orthorhombic GaMnSe3 [Cmc21, orthorhombic]; r2SCAN+rVV10; magnetisation 0.41 T; spin polarisation at Fermi level 100 %
orthorhombic Rh2PdCuO6 [Cmmm, orthorhombic]; r2SCAN+U; magnetisation 0.28 T; spin polarisation at Fermi level -50 %